According to r²SCAN, trigonal GePbCSn in P3m1, no. 156 has a D(E) averaged from about 0.2 eV below to about 0.2 eV above EF of 0.228 states/eV per atom.

At the GFN1-xTB (tight binding) level, rhombohedral In7PAs6 in R3, no. 146 (remark: without LO-TO splitting) shows a highest-frequency Γ mode without LO–TO splitting of 326 1/cm.